Within DFT-PBE, Hg3CdS2Te2 in P4/mmm is found to have a DOS near EF (about ±0.2 eV) of 0.508 states/eV per atom.
Within AM05, YPt2Ga2 in I4/mmm (on the lattice of YPt2Si2) is found to have a calculated bandgap of 0.00 eV.
TaTiC2 (tantalum titanium carbide) in R-3m, No. 166 (+1.2% strain applied along the [1-100] axis) was studied in DFT-PBE, where its lattice constant c equals 15.20 Å, its D_calc equals 9.712 g/cm3, its mean nearest-neighbor separation equals 2.201 Å, its distance from titanium to the closest atom in its first coordination shell equals 2.195 Å, its longest Ti–X distance (X = first-shell neighbor) equals 2.212 Å and its mean lateral strain ε_lat equals -0.250 %.
Within PET-OMat-S (machine-learned potential), HfZrO4 (hafnium zirconium oxide) in P-4m2, No. 115 is found to have an average volume per atom of 11.4 A^3/atom.
Within PET-OMat-S (machine-learned potential), K2NiO2 (potassium nickel oxide) in I4/mmm, No. 139 (-2% biaxial strain parallel to (001)) is found to have a minimum optical phonon frequency ω_min at the Γ point (imaginary modes negative) of 95.44 cm⁻¹.
An isolated sheet of Zn2PBr (uniaxial strain of -1.5% parallel to the shortest primitive vector) was studied in r²SCAN+D3(BJ) (remark: doubtful), where its E_vac − E_CBM equals 3.64 eV.
Experiment gives unstrained SnO2 (P42/mnm) a band gap of 3.5 eV (approximate). rutile SnO2 in P42/mnm, No. 136 (+2.4% biaxial strain parallel to (001)) was studied in PW91, where its calculated bandgap equals 0.77 eV.
Within DFT-PBEsol, hexagonal Laves phase NbFe2 (-4.5% biaxial strain parallel to (0001)) (remark: doubtful) is found to have a calculated bandgap of 0.00 eV.
PbSnHfZrO6 in F-43m was studied in MACE-MPA-0 (machine-learned potential), where its formation enthalpy equals -2.56 eV per atom.
Within PW91, TaNbAsP in Imm2, No. 44 (-2.4% biaxial strain parallel to (010)) is found to have a DOS near EF (about ±0.2 eV) of 0.141 states/eV per atom.
Within DFT-PBE, GaAl2BSb4 in P3m1, No. 156 is found to have an average volume per atom of 27.2 A^3/atom.
Within PET-OMat-S (machine-learned potential), Au3Sb4Sn2 in P-3m1, No. 164 is found to have an average volume per atom of 26.7 A^3/atom.